First-principles data

- δ2-MoN, +1.5% (0001) biaxial strain: LDA (VWN) density of states within about 0.2 eV of the Fermi level 0.491 states/eV per atom, mean Fermi velocity 6.707 10⁵ m/s